Task: estimate the rev-vdW-DF2 result for bromine replacing one host atom in the outermost plane of the copper (111) surface (Br displaced from the lattice site after relaxation).
Answer: height of Br above the clean surface's top atoms 1.86 Å, displacement of Br from the lattice site 2.27 Å, distance from Br to the nearest Cu 2.42 Å, Bader charge of Br -0.42 e and largest displacement of a host atom 0.05 Å

Task: estimate the r2SCAN on PBEsol geometries result for anti-site disordering in nickel disilicide (Fm-3m, no. 225) (long-range order parameter S = 0.89, with 1 fully ordered and 0 fully disordered).
Answer: rough share of the projected density of states at the Fermi level (on Ni) 65 % and rough share of the projected density of states at the Fermi level (on Si) 35 %